DFT results

β-Ni₄Mo(100), 8.5 Å slab
functional: LDA
work function: 4.99 eV

AuNiTi₂(110) (P4mm), 4.5 Å slab
functional: r²SCAN
work function: 4.23 eV

CoRhNb₂(110) (P4/mmm), 4.0 Å slab
functional: r²SCAN
work function: 4.15 eV

CdAt₂, neutral astatine vacancy in a sheet, periodic cell with 36 atoms
functional: PBEsol
remark: doubtful
work function: 3.72 eV

FeB₂, film with its surfaces parallel to the (101̄0) planes, around 10 Å in thickness
functional: WC
work function: 4.45 eV

Ta4Co5, (100) film, about 12 Å thick ({110} on the underlying cubic axes)
functional: r²SCAN
work function: 3.93 eV

HfAu4Ga (Cmmm), (100) surface, 4.9 Å film
functional: HSE06
work function: 4.70 eV

Ca5Zn4Ge (P4/mmm), (110) surface, 7.6 Å film
functional: HSE06
work function: 3.14 eV

Nb₃Si₂(100) (P4/mbm), 10.1 Å slab
functional: PBEsol
work function: 4.36 eV

Sn₂AuNi₂Sb₂(101̄1) (R3̄m), 11.0 Å slab
functional: r²SCAN
work function: 4.42 eV

AuV₈(110) (I4/mmm), 18.8 Å slab
functional: PBEsol
work function: 4.76 eV

In₄Hf₃(110) (P4/mbm), 14.3 Å slab
functional: N12
work function: 3.80 eV